{"compound": "gaseous As(OH)", "system": "name: hydroxoarsenic", "method": "binary-encounter-Bethe (BEB) theory on G0W0 levels//ωB97X-D3(BJ)", "remark": "not checked against measurements", "Maxwellian EII rate coefficient at kT_e = 2 eV [m³/s]": 3.4e-16, "Maxwellian EII rate coefficient at kT_e = 3 eV [m³/s]": 2.1e-15, "Maxwellian EII rate coefficient at kT_e = 5 eV [m³/s]": 1.1e-14, "Maxwellian EII rate coefficient at kT_e = 10 eV [m³/s]": 4.9e-14}